Simulation summary

YCu (Pm-3m), Ga substituting for Cu, 1 in 16 by GGA-PBEsol -> DOS within ~0.4 eV of EF 0.708 states/eV per atom